{"compound": "monoclinic AuGeSiP3", "space_group": "Cc, #9", "method": "r2SCAN+rVV10", "formation energy [eV/atom]": -0.1}
{"compound": "tetragonal Mg2BeSi3P6", "space_group": "I-42d, #122", "method": "r2SCAN meta-GGA", "formation energy [eV/atom]": -0.4}
{"compound": "tetragonal MnCu3(001) surface", "space_group": "P4/mmm, #123", "method": "r2SCAN meta-GGA", "surface energy [J/m2]": 1.9}
{"compound": "monoclinic Ag2Te17", "space_group": "C2, #5", "method": "HSE06 hybrid DFT", "computed band gap [eV]": 0.8}